Computed values

1. LaOsSbO6 (space group P312): CHGNet 0.3.0 (machine-learned potential) bulk modulus 93 GPa
2. Pb5MgSe3Te3 (space group P3m1): MACE-MPA-0 (machine-learned potential) shear modulus (Hill average) 19.50 GPa, Young's modulus (Hill average) 50.78 GPa, elastic constant C11 62.35 GPa, elastic constant C12 30.38 GPa, elastic constant C13 33.70 GPa, elastic constant C33 65.78 GPa